First-principles data

HSE06 hybrid DFT gives Cl replacing Se (3-fold site) in Cs₂BaCd₂Se₄ (space group C2/m) (1 in every 12 substituted) a calculated widest gap near the Fermi level of 1.014 eV, a calculated gap between filled and empty levels of 0.620 eV, a net spin moment of the cell of 1 μB and a largest spin moment on one atom of 0.158 μB.
HSE06 hybrid DFT gives Fe replacing Mn in Na₂MnTeO₆ (space group R3) (1 in every 4 substituted) (remark: doubtful: the run may have ended in a false, metastable or unconverged electronic or spin state) a calculated widest gap near the Fermi level of 3.141 eV, a calculated gap between filled and empty levels of 3.141 eV, a net spin moment of the cell of 11 μB and a largest spin moment on one atom of 2.773 μB.
HSE06 hybrid DFT predicts that a neutral S antisite on the Tl site in Li₂ThTl₂S₄ (space group C2/m) (36 atoms per supercell) has a calculated widest gap near the Fermi level of 2.224 eV, a calculated gap between filled and empty levels of 0.476 eV, a net spin moment of the cell of 1 μB and a largest spin moment on one atom of 0.224 μB.
HSE06 hybrid DFT predicts that C substituting for Ge (6-fold site) in titanite-type CaGe2O5 (space group C2/c) (1 in 8) has a calculated widest gap near the Fermi level of 4.109 eV and a calculated gap between filled and empty levels of 4.109 eV.
DFT-LDA gives cinnabar-type mercury monoxide a calculated widest gap near the Fermi level of 1.286 eV and a calculated gap between filled and empty levels of 1.286 eV. In the lab, HgO (Pnma) shows a band gap of 2.19 eV (photoconductivity).
optB88-vdW predicts that a neutral Ag vacancy in KAgSe (space group P4/nmm) (24-atom cell) has a calculated widest gap near the Fermi level of 0.612 eV and a calculated gap between filled and empty levels of 0.000 eV.
DD-r2SCANH predicts that a neutral interstitial O atom in Cs₂LiCrI₆ (space group P3̄m1) (30 atoms per supercell) has a calculated widest gap near the Fermi level of 2.770 eV, a calculated gap between filled and empty levels of 2.770 eV, a net spin moment of the cell of 11 μB and a largest spin moment on one atom of 3.348 μB.
HSE06 hybrid DFT gives GaAl₂BP₄ (space group P3m1) a calculated widest gap near the Fermi level of 1.608 eV and a calculated gap between filled and empty levels of 1.608 eV.
r2SCAN+rVV10 predicts that Ga2Se2Te (space group I41md) has a calculated widest gap near the Fermi level of 2.002 eV and a calculated gap between filled and empty levels of 2.002 eV.
HSE06 hybrid DFT gives the neutral Sb self-interstitial in In₂PSb (space group Pm) (24 atoms per supercell) a calculated widest gap near the Fermi level of 0.233 eV and a calculated gap between filled and empty levels of 0.000 eV.
DD-RSH-CAM+SOC predicts that Zn20S4TeSe15 (space group P1) has a calculated widest gap near the Fermi level of 2.661 eV and a calculated gap between filled and empty levels of 2.661 eV.
HSE06 hybrid DFT predicts that CdHg₂Te₃ (space group Pmm2) has a calculated widest gap near the Fermi level of 0.417 eV and a calculated gap between filled and empty levels of 0.417 eV.